DFT results

Q: What does DFT-PBE give for Zr2GeSiO8 (space group Cmm2)?
A: The volume per atom is 10.9 Å³ per atom.

Task: estimate the r2SCAN+D4 result for hexagonal In<sub>4</sub>Se<sub>3</sub>S (space group P-6m2) (remark: doubtful: it includes the strain energy of another functional's geometry).
Answer: energy difference ΔE with respect to the P3m1 arrangement having 17% dissimilar-atom pairs 0.186 meV atom⁻¹